First-principles data

amorphous InGaZnO4 of low density (5.24 g/cm³), In atom (neighbours O at 1.98, 2.06, 2.11 and 2.20 Å; nearest metal Ga at 3.34 Å; 4.55 Å from the defect) at an O vacancy (charge +1; the missing O was bonded to 2 Ga and 2 Zn; nearest metals Ga at 1.7 Å, Ga at 1.9 Å, Zn at 2.5 Å, Zn at 3.3 Å and Zn at 3.7 Å) by LAK on r2SCAN geometries (remark: not checked against measurements; a learned potential made the glass; the isotropic part lacks core polarization; this form is never the stable one in HSE06) => Fermi contact term for ¹¹⁵In 63.4 MHz, principal value of A(¹¹⁵In) with the smallest magnitude 60.5 MHz, intermediate-magnitude principal value of the ¹¹⁵In hyperfine tensor 61.4 MHz, A_max(¹¹⁵In) (hyperfine principal value of largest magnitude) 68.4 MHz